{"formula": "cubic Laves phase Al2La", "sg": "Fd-3m", "case": "r2SCAN structure", "xc": "HSE06 hybrid DFT", "resistivity–mean free path product, constant-λ approximation [×10⁻¹⁶ Ω m²]": 16.0}
{"formula": "alpha-ThSi2-type LaSi2", "sg": "#141", "case": "r2SCAN-relaxed structure", "xc": "r2SCAN+SOC", "ρ₀λ product along a (constant mean free path approximation) [×10⁻¹⁶ Ω m²]": 13.9, "ρλ along the c axis at constant λ [×10⁻¹⁶ Ω m²]": 15.4, "ρ×λ figure of merit (constant mean free path, from the isotropic average of the conductivity tensor) [×10⁻¹⁶ Ω m²]": 14.4}